First-principles data

When tetragonal SrPb2SnO (space group P4/mmm) is calculated with DFT-HSE06, the single-crystal elastic constant C44 is 29.10 GPa, the Poisson's ratio νH in the Hill approximation is 0.266, the speed of sound (longitudinal, polycrystalline) is 3.397 km s⁻¹, the polycrystalline shear wave velocity is 1.918 km s⁻¹ and the θD from the mean sound velocity is 215.5 K.